First-principles data

the second transition state in the aqueous cleavage of the Si-H bond of Si(OH)3-H by HF with H3O⁺ (3 further explicit waters, etchant at 1 mol/L, its parts already together, associative path; at this point: Si-H breaks and H transfer) was studied in B3LYP-D4/C-PCM, where its silicon–hydrogen separation along the bond to the leaving group equals 1.668 Å and its magnitude of the imaginary vibrational frequency equals 622 1/cm.
the first transition state in the aqueous cleavage of the Si-H bond of Si(OSiH3)(SiH3)2-H (a cluster model of silicon's native oxide) by NH2O⁻ (3 further explicit waters, etchant at 1 mol/L, associative path; at this point: Si-O forms and H transfer) was studied in B3LYP-D4/C-PCM, where its silicon–hydrogen separation along the bond to the leaving group equals 1.482 Å, its magnitude of the imaginary vibrational frequency equals 256 1/cm, its length of the partially formed Si-O bond equals 2.465 Å and its forming bond–leaving group bond angle equals 76 degrees.
the gas-phase formation of RuH2(O)F2 and SiH3F from RuH(O)F3 and SiH4 via ligand exchange was studied in ωB97X-D3(BJ), where its reacting Si-H bond distance in reactant 2 equals 1.48 Å, its Si-H Mayer BO (reacting bond, reactant 2) equals 0.96 and its Hirshfeld partial charge on the Si atom of the second reactant equals 0.29 e.
Within B3LYP-D4/C-PCM, the intermediate in the aqueous oxidation of the Si-H bond of Si(GeH3)3-H (a cluster model of SiGe) by ClO⁻ (3 further explicit waters, etchant at 1 mol/L, multistep oxidation; at this point: adduct) is found to have a silicon–hydrogen separation along the bond to the leaving group of 1.491 Å, a length of the new Si-O bond of 1.974 Å and an angle between the newly bound group and the leaving group at the reaction center of 88 degrees.
Within ωB97X-D3(BJ), the gas-phase oxidative addition of SiHCl3 to Ru(C6H6) to form RuH(SiCl3)(C6H6) (remark: an atom bridges the metal and another atom in the product) is found to have a r_Si–H (broken bond, product geometry) of 2.26 Å, a Mayer bond order of the broken Si-H bond in the product of 0.15, a distance between the newly bonded Ru and Si atoms in the product of 2.21 Å, a Mayer bond index for the Ru-Si bond formed in the product of 1.00, a distance between the newly bonded Ru and H atoms in the product of 1.60 Å and a Mayer bond index for the Ru-H bond formed in the product of 0.78.